## AlGa3S4 (C2, no. 5)
LDA results
computed smallest direct gap: 1.433 eV

## Sc2In3N5 (Imm2)
r²SCAN+rVV10 results
computed smallest direct gap: 1.310 eV

## beta-aluminum titanate (Cmcm, no. 63), under biaxial strain of +1.5% in the (100) plane, other dimensions fixed
r²SCAN+D3(BJ)-ATM results
computed smallest direct gap: 3.708 eV

## AgBS2 (I-42d, no. 122), (001)-plane biaxial strain: -1%
GGA-PBEsol results
computed smallest direct gap: 2.006 eV

## LaYMo2N6 (Amm2, no. 38), (010)-plane biaxial strain: -2.25%
HISS results
computed smallest direct gap: 2.065 eV

## MgMoN2 (P63/mmc)
GW (G0W0 from r²SCAN) results
computed smallest direct gap: 2.257 eV

## antiferroelectric sodium cyanide
TASK results
computed smallest direct gap: 6.726 eV

## CsClF6 (R-3m, no. 166), +2% [11-20] uniaxial strain, lateral dimensions fixed
HISS results
computed smallest direct gap: 5.310 eV
energy relative to the unstrained cell: 0.323 meV/atom
uniaxial stress, positive in tension: 0.229 GPa

## SnCd2Zn3Te6 (P3m1, no. 156)
HSE06 results
computed smallest direct gap: 1.612 eV

## Pt2P3N (P21), -3% uniaxial strain along [010]
PBE0 results
computed smallest direct gap: 1.988 eV

## MgLaCuP2 (P3m1, no. 156), under biaxial strain of -2.4% in the (11-20) plane, other dimensions fixed
r²SCAN+SOC results
computed smallest direct gap: 1.348 eV

## gamma′-GaSe (R-3m)
SOGGA results
computed smallest direct gap: 0.785 eV
lab value: GaSe (mixed γ-ε): smallest direct gap 2.13 eV (single crystal, 1.5 K, at zone centre, mixed γ-ε stacking, exciton series fit)

## Ge2STe (Cm, no. 8)
DD-r²SCANH results
computed smallest direct gap: 0.708 eV

## W3MoS2Se6 (P3m1, no. 156), (0001)-plane biaxial strain: +0.75%
rVV10 results
computed smallest direct gap: 0.535 eV

## SnZr3SSe7 (P3m1, no. 156)
revPBE0 results
computed smallest direct gap: 2.446 eV

## InBNP (P3m1, no. 156)
HSE06 results
computed smallest direct gap: 0.725 eV